Calculated properties

Compound, Method, Remark, ΔEv (GdScO3 relative to GaP) [eV], ΔEc (GdScO3 relative to GaP) [eV]
GaP(110) with a GdScO3(100) overlayer, r²SCAN+rVV10 with HSE06 band edges, 4f levels left out, -2.60, 1.47